Formula	Symmetry	Case	Functional	Remark	Result
free-standing rutile (P42/mnm) TiO2(001) slab with 7 cation layers	-	clean slab	LDA on r²SCAN+rVV10 geometries	not checked against measurements; these methods wrongly put other TiO2 phases below rutile	total energy referenced to the bulk rutile structure (space group P42/mnm) 681.2 meV per cation
asymmetric 27.8° grain boundary (2 -8 7)/(-10 4 1) (Σ13) in fluorite PtAl2	-	-	r2SCAN	may depend on the cell's size	areal excess volume -0.15 angstrom; nearest-neighbour Al–Al spacing (minimum) 2.58 angstrom; minimum Al-Pt distance 2.40 angstrom; nearest-neighbour Pt–Pt spacing (minimum) 2.70 angstrom
niobium–osmium neutral-atom pair in isolation	-	lowest-energy state found, μ > 0 for Os(δ+) polarity	scalar-relativistic r²SCAN	-	permanent dipole moment (PDM) at R = 0.8 Å -3.58 D; permanent dipole moment (PDM) at R = 0.9 Å -2.88 D; permanent dipole moment (PDM) at R = 1 Å -3.10 D; permanent dipole moment (PDM) at R = 1.1 Å -3.27 D; permanent dipole moment (PDM) at R = 1.2 Å -1.19 D; permanent dipole moment (PDM) at R = 1.3 Å -1.20 D
silyl-transfer reaction Al(CH3)2Cl + Si2H6 → Al(SiH3)(CH3)2 + SiH3Cl in the gas phase	-	-	CCSD(T)//ωB97X-D3(BJ)	not checked against measurements	activation enthalpy ΔH‡ at 298 K for the singlet pathway from isolated reactants 152.7 kJ mol⁻¹
iodine–rhenium neutral-atom pair in isolation	-	b = 0 trajectory on the lowest electronic state found, as a function of relative translational energy	scalar-relativistic Hartree-Fock	not checked against measurements	distance of closest approach at 300 eV 1.019 angstrom; distance of closest approach at 1000 eV 0.758 angstrom; distance of closest approach at 3000 eV 0.557 angstrom
gas-phase ion-pair formation e⁻ + InF3(SMe2) → InF3⁻ + Me2S⁺ + e⁻	-	-	B2GP-PLYP-D3(BJ)//ωB97X-D3(BJ)	not checked against measurements	thermodynamic energy threshold E_thr at 0 K 7.40 eV
fluorite-type NiSi2(111) (Si termination) annealed after random deposition of 8.0 oxygen atoms per nm²	-	2-sample average, termination cut with the top plane 0.78 Å above the next (Ni) plane, 151 Å² surface supercell	r2SCAN	-	mean Ni-O bond length between added atoms and substrate 2.07 angstrom; mean Si-O bond length between added atoms and substrate 1.66 angstrom
m-HfO2(001)/a-SiO2 heterostructure	-	O atom (bonded to 3 Hf at 2.04 to 2.13 Å; 2.6 Å from the defect's centre; 4.5 Å into the monoclinic HfO2 from the interface) at interstitial H (charge -1; 4.5 Å into the monoclinic HfO2 from the interface) in a stack	r²SCAN ΔSCF on HSE06 geometries	atoms' shifts narrowly missed their lab check; one small model of the interface	O 1s core-electron binding energy (CEBE) minus its mean inside the monoclinic HfO2 without the defect -0.44 eV
amorphous In-Ga-Zn-O (In:Ga:Zn = 2:1:1)	-	In atom (bonded to 5 O; to 6 O without the defect; 3.67 Å from the defect) at interstitial H (charge -1; as H on metal; nearest metals Zn at 1.6 Å, In at 1.8 Å, In at 3.2 Å, In at 3.4 Å and Ga at 3.5 Å)	r2SCAN	such values missed their lab check, which had only other elements; a learned potential made the glass; usually not the lowest form at this charge; includes a lasting rearrangement of the glass	¹¹⁵In quadrupolar coupling constant C_Q 355 MHz; quadrupolar asymmetry parameter ηQ 0.54
gaseous c-C5F10	-	name: decafluorocyclopentane	ωB97M-V//ωB97X-D3(BJ)	probably too low, as the hole spreads too widely	vertical ionisation energy (VIE) 12.69 eV
benzene adsorbed on Ru(0001), with a full layer of H in fcc hollows	-	0.99 intact molecules per nm²	r²SCAN+rVV10	not checked against measurements	binding energy to the surface (negative if bound) -0.57 eV
a-SiO2 with 4.1 F/nm²	-	ligand transfer F* + SiCl2(CH3)2 → Cl* + SiFCl(CH3)2, which hands Cl to a top Si atom (originally bonded to 3 O and 1 F), 1.45 nm² supercell	ωB97M-V//r²SCAN+rVV10 with a CCSD(T) cluster correction	r2SCAN+rVV10 missed its lab check on barriers; one patch of a glass that a learned potential made	barrier height measured from the adsorbed state 2.11 eV; relative energy of the transition state, with the separated reactants as zero 1.53 eV; reverse barrier from the adsorbed products 1.66 eV; highest overall barrier between any state and a later state, with the desorption step counted 2.11 eV
hexafluorobutadiene adsorbed on bare cubic TaN(100), distorted	-	0.65 intact molecules per nm²	rev-vdW-DF2	the same calculation in r2SCAN+rVV10 missed its lab check; the thin slab distorts; the surface is metastable, as it has a lower form; at best metastable, as a reacted form is lower in r2SCAN+rVV10	binding energy to the surface (negative if bound) -2.94 eV
amorphous In-Zn oxide (In:Zn = 5:1)	-	O atom (bonded to 4 In; 3.04 Å from the defect) at an O vacancy (charge +2; the missing O was bonded to 4 In; nearest metals In at 2.1 Å, In at 2.2 Å, In at 2.4 Å, In at 2.8 Å and In at 3.6 Å)	r2SCAN	such values missed their lab check; a learned potential made the glass	electric quadrupole coupling constant C_Q of the O-17 nucleus -2.07 MHz; quadrupolar asymmetry parameter ηQ 0.50
amorphous In-Ga-Zn-O (In:Ga:Zn = 2:2:1)	-	O atom (bonded to 2 In and 1 Ga at 1.79 to 2.27 Å), no defects, quench #4	r²SCAN with semicore states	such values missed their lab check; a learned potential made the glass; the sign means little, as η is near 1	electric quadrupole coupling constant C_Q of the O-17 nucleus 4.42 MHz
monoclinic HfO2	P21/c	N on O's site next to S on O's site, charge +1, on the O site with 3 Hf at 2.04 to 2.14 Å, atom: Hf with 5 O at 2.06 to 2.22 Å, 1 N at 2.22 Å and 1 S at 2.42 Å, 2.2 Å from the defect	PBEsol ΔSCF on r²SCAN geometries	such values missed their lab check, which had only other elements; the frozen core may make Hf's shifts 10 to 20% too large	EB(Hf 4f) − EB(Hf 4f, perfect crystal) -0.15 eV
reaction Cu(dmap)2* → Cu(CH3N(CH3)CH2C(CH3)O)(dmap)* + H* on Al-terminated θ-CuAl2(001)	-	dmap: 1-dimethylamino-2-propoxide	optB88-vdW//rev-vdW-DF2	this method puts whole depositions too far uphill; a bond is so stretched that an adsorbate may be little more than its pieces	reaction energy with each species adsorbed separately -0.01 eV
the reaction Mo(N(CH3)2)4* → Mo(CH3NCH2)(N(CH3)2)3* + H* on Si-terminated tetragonal MoSi2(112)	-	-	rev-vdW-DF2	-	C-H bond length in the transition state (breaking bond) 1.57 angstrom; abs(ν_imag) at the TS, rigid slab 1214 cm-1; Bader charge on the adsorbate in the transition state (net) -0.19 e; ZPE correction to the forward barrier -0.20 eV
gas-phase reaction Hf(N(CH3)2)3Cp + SiH3OH → Hf(N(CH3)2)2(OSiH3)Cp + HN(CH3)2	-	second reactant: a molecular model of a lone silanol, in its smallest model; surface modeled: silica	transition-state theory with Eckart tunneling on PBE0-D3(BJ)//ωB97X-D3(BJ)	not checked against measurements; overstated, as the saddle lies below the reactants	log10 of the high-pressure-limit rate constant (cm³ molecule⁻¹ s⁻¹) at 100 °C -13.0; log10 of the high-pressure-limit rate constant (cm³ molecule⁻¹ s⁻¹) at 200 °C -13.7; log10 of the high-pressure-limit rate constant (cm³ molecule⁻¹ s⁻¹) at 300 °C -14.1; log10 of the high-pressure-limit rate constant (cm³ molecule⁻¹ s⁻¹) at 400 °C -14.3
HCl adsorbed at the bare (010) face of β-Ga2O3	-	0.73 intact molecules per nm²	rev-vdW-DF2//r²SCAN+rVV10	not checked against measurements; the surface is metastable, as it has a lower form; at best metastable, as a reacted form is lower in r2SCAN+rVV10	binding energy to the surface (negative if bound) -0.29 eV
Ta(NMe2)5 adsorbed on bare Ge(100), with buckled dimers (p(2×2))	-	coverage 0.78 per nm², intact	HSE06-D3//r²SCAN+rVV10	the same calculation in r2SCAN+rVV10 missed its lab check; partly dissociated, with a bond stretched by over 18%; at best metastable, as a reacted form is lower in r2SCAN+rVV10	binding energy to the surface (negative if bound) -1.69 eV
potassium–bismuth neutral-atom pair in isolation	-	lowest state found, E(AB) − E(A) − E(B)	scalar-relativistic r²SCAN	not checked against measurements	pair interaction energy at an interatomic distance of 0.7 Å 751.9 eV; pair interaction energy at an interatomic distance of 0.8 Å 464.5 eV; pair interaction energy at an interatomic distance of 0.9 Å 300.4 eV; pair interaction energy at an interatomic distance of 1 Å 200.4 eV
perovskite SrTiO3 with 4 Ca for Sr in 8 formula units	-	one quasi-random cell, (001) film at +1% biaxial strain, space group Pm, pseudocubic axes a ≤ b	PBEsol	the same calculation in r2SCAN+rVV10 missed its lab check; the perovskite cell's tilts and polarity may come from its cation order; for one orientation of the dopants; the cell is polar, so this may be a frozen ferroelectric's response; r2SCAN+rVV10 missed a lab check of how strain shifts anatase's soft mode; omits the quantum motion that keeps real SrTiO3 non-polar	soft-mode frequency along the a axis 179 cm-1; soft-mode frequency ωs in the b direction 66 cm-1; frequency of the soft mode polarized along c 100 cm-1; relative contribution of the soft mode to the lattice dielectric constant along a 0.12; Δε_soft/ε_ion along b 0.53; soft-mode share of the c-axis lattice permittivity 0.31
gas-phase reaction Hf(tBu)(OMe)3 → Hf(OMe)3 + tBu	-	-	a collision-limit estimate on r²SCAN-D4//PBE0-D3(BJ)	not checked against measurements	log₁₀ of the upper-bound high-pressure-limit rate coefficient in s⁻¹ at 200 °C -5.1; log₁₀ of the upper-bound high-pressure-limit rate coefficient in s⁻¹ at 300 °C -0.4; log₁₀ of the upper-bound high-pressure-limit rate coefficient in s⁻¹ at 400 °C 2.9
an isolated pair of neutral N and Pd atoms	-	lowest electronic state found, head-on collision, by centre-of-mass energy	scalar-relativistic LDA	not checked against measurements	distance of closest approach at 1000 eV 0.4299 angstrom; distance of closest approach at 3000 eV 0.2789 angstrom
GeSi3	P-4m2, tetragonal	Mo_{Si} defect, ordered alloy, Wyckoff position 1c coordinated by 4 Si atoms at 2.36 Å on average	r²SCAN with HSE06 band edges	less sure for a partly filled d or f shell; a charge may not be stable; this method missed its lab check	acceptor level (0/-) above Ev 0.85 eV; acceptor level (0/-) below Ec 0.07 eV
gas-phase electron-impact dissociative ionization SiF2(NiPr2) + e⁻ → F⁺ + SiF(NiPr2) + 2e⁻	-	-	B2GP-PLYP-D3(BJ)//ωB97X-D3(BJ)	not checked against measurements	thermodynamic energy threshold E_thr at 0 K 21.87 eV
intermediate in the gas-phase formation of RhH(PF3)2 and BH2Cl from RhCl(PF3)2 and BH3 via ligand exchange	-	singlet state, after bond formation but before bond cleavage	ωB97X-D3(BJ)	-	length of the Rh–Cl bond that is cleaved in the reaction 2.34 angstrom; Mayer bond order for the rhodium–chlorine bond that undergoes cleavage in the reaction 0.53; length of the B–H bond that is cleaved in the reaction 1.36 angstrom; Mayer bond order for the boron–hydrogen bond that undergoes cleavage in the reaction 0.52; Rh–H separation for the bond created by the reaction 1.72 angstrom; Rh-H Mayer bond order (bond formed by the reaction) 0.40
a free-standing (110) film of 8 cation layers cut from monoclinic (P21/c) ZrO2	-	with 1 × (3 O replaced by 2 N) on each face per 39 Å² cell	r²SCAN+rVV10	not checked against measurements	mean bond length in cation plane 1 from each surface, averaged over both sides 2.062 angstrom; mean bond length in cation plane 2 from each surface, averaged over both sides 2.149 angstrom; mean bond length in cation plane 3 from each surface, averaged over both sides 2.159 angstrom; mean bond length in cation plane 4 from each surface, averaged over both sides 2.144 angstrom
gaseous TeH(SiH3)	-	name: hydrido(silyl)tellurium	ωB97M-V without VV10//ωB97X-D3(BJ)	-	net dipole moment 0.57 D
bare TiN(100) surface	-	reaction [C4H3S]* + Ru(tmm)(CO)3 → [C4H3S]Ru(tmm)(CO)2* + CO (Ru(tmm)(CO)3 = tricarbonyl(trimethylenemethane)ruthenium) at a full inhibitor layer of thiophene (bound by thiophene → C4H3S* + ½ H2; 3.9 per nm²), less one molecule per cell,, 1.78 nm² periodic slab, gas held at 10 Pa	transition-state theory on rev-vdW-DF2//r²SCAN+rVV10	not checked against measurements; an unconfirmed saddle; other bonds change too; with estimated vibrations	base-10 logarithm of the reverse rate coefficient in s⁻¹ at 250 °C 5.5
bare Mo(110)	-	Ti atom (in Cl2Ti; bonded to 2 Cl, and to 4 Mo of the surface) of the adsorbed product of the step TiCl3* → TiCl2* + Cl* (earlier: TiCl4 dissociates at its bond to Cl), coverage 0.89 per nm²	RPBE ΔSCF on r²SCAN+rVV10 geometries	not checked against measurements; the product may have lower forms; less sure for a transition metal in a compound	Ti 2p3/2 binding energy shift relative to Ti bonded to 4 Cl in gas-phase TiCl4, with the work function of the adsorbate-free surface added -6.28 eV